Calculated properties

We ran r²SCAN+U on orthorhombic Ni<sub>5</sub>ZrO<sub>4</sub>(BO<sub>3</sub>)<sub>2</sub> (Pmc2<sub>1</sub>) and found that its shear elastic modulus is 70.2 GPa, its E is 185 GPa, its Poisson's ratio σ is 0.32, its density is 5.27 g/cm3, its B is 168 GPa and its universal anisotropy index A^U is 0.67.

When orthorhombic SrPbSiO<sub>4</sub> (P2<sub>1</sub>2<sub>1</sub>2<sub>1</sub>) is calculated with r2SCAN, the elastic constant C<sub>44</sub> is 46.1 GPa, the elastic constant C<sub>55</sub> is 48.1 GPa and the elastic constant C<sub>66</sub> is 40.2 GPa.